* La15In4Sn [P4/mmm]: r2SCAN closest La–La contact distance 3.56 angstrom, first-neighbor distance r(La–Sn) 3.56 angstrom, first-neighbor distance r(La–In) 3.58 angstrom
* tetragonal WMo<sub>2</sub>Cr [P4/mmm, no. 123]: r2SCAN first-neighbor distance r(Mo–Cr) 2.65 angstrom, first-neighbor distance r(W–Mo) 2.71 angstrom
* hexagonal SrZn<sub>5</sub> [P6/mmm, no. 191]: r2SCAN closest Zn–Zn contact distance 2.63 angstrom, first-neighbor distance r(Sr–Zn) 3.16 angstrom
* orthorhombic RbGdZnTe<sub>3</sub> [Cmcm, no. 63]: r2SCAN+rVV10 first-neighbor distance r(Zn–Te) 2.64 angstrom, first-neighbor distance r(Gd–Te) 3.10 angstrom, first-neighbor distance r(Rb–Te) 3.65 angstrom
* KNa2TaS4 [Pmn21]: r2SCAN+rVV10 first-neighbor distance r(Ta–S) 2.27 angstrom, first-neighbor distance r(Na–S) 2.71 angstrom, first-neighbor distance r(K–S) 3.10 angstrom
* cubic Mg<sub>3</sub>Co<sub>2</sub>Ga [Fd-3m, no. 227]: r2SCAN first-neighbor distance r(Co–Ga) 2.46 angstrom, first-neighbor distance r(Mg–Co) 2.81 angstrom
* orthorhombic CuClF [Pmmn, no. 59]: r2SCAN+U+rVV10 first-neighbor distance r(Cu–F) 2.04 angstrom, first-neighbor distance r(Cu–Cl) 2.22 angstrom
* trigonal K<sub>3</sub>Cu<sub>2</sub>VCl<sub>9</sub> [P-3m1, no. 164]: r2SCAN+U first-neighbor distance r(Cu–Cl) 2.36 angstrom, first-neighbor distance r(V–Cl) 2.40 angstrom, first-neighbor distance r(K–Cl) 3.40 angstrom
* tetragonal Rh<sub>3</sub>CuAl<sub>2</sub> [P4/mmm, no. 123]: r2SCAN first-neighbor distance r(Rh–Al) 2.52 angstrom, first-neighbor distance r(Rh–Cu) 2.59 angstrom
* cubic Na<sub>6</sub>MnI<sub>2</sub>Br<sub>6</sub> [Fm-3m, no. 225]: r2SCAN+U+rVV10 first-neighbor distance r(Mn–Br) 2.74 angstrom, first-neighbor distance r(Na–I) 3.02 angstrom
* monoclinic Ca<sub>4</sub>Ag<sub>5</sub>Ge<sub>3</sub> [Cm, no. 8]: r2SCAN first-neighbor distance r(Ag–Ge) 2.62 angstrom, closest Ag–Ag contact distance 2.75 angstrom, first-neighbor distance r(Ca–Ag) 3.09 angstrom, first-neighbor distance r(Ca–Ge) 3.12 angstrom
* orthorhombic TiRu<sub>6</sub>Al<sub>5</sub> [Cmmm, no. 65]: r2SCAN first-neighbor distance r(Ru–Al) 2.57 angstrom, first-neighbor distance r(Ti–Ru) 2.61 angstrom